When Mg2YSiGe [#65] (superlattice with 1/1 periodicity) is calculated with DFT-PBEsol, the ΔH_f is -0.44 eV/atom.
We ran PET-OMAD-S (machine-learned potential) on ordered Ba2Zn0.5Cd0.5 [#123] (superlattice with 1/1 periodicity) and found that its incompressibility is 14 GPa.